DFT (PBEsol) predicts that a Pd<sub>Pt</sub> center (site 3 of 5) in Mg<sub>3</sub>CrPt<sub>12</sub> in P4/mmm (1 in 24) has an energy of substitution of 0.12 eV.

r2SCAN meta-GGA gives Ge substituting for Ga in Sc2Pt2Ga in Immm (1 in 6) an energy of substitution of 0.29 eV.